{"compound": "zirconium platinum sulfide (Zr2PtS6)", "space_group": "#164", "method": "LDA", "calculated Eg (direct) [eV]": 1.092}
{"compound": "InAl5As4P2", "space_group": "#156", "method": "HSE06", "calculated Eg (direct) [eV]": 2.492, "median optical excitation energy [eV]": 5.425}
{"compound": "magnesium zinc oxide (Mg4Zn3O7)", "space_group": "#166", "method": "HSEsol", "calculated Eg (direct) [eV]": 4.154}
{"compound": "BaP2O4H4", "space_group": "Ccce", "system": "-1% uniaxial strain along [001]", "method": "DD-r2SCANH", "calculated Eg (direct) [eV]": 8.570}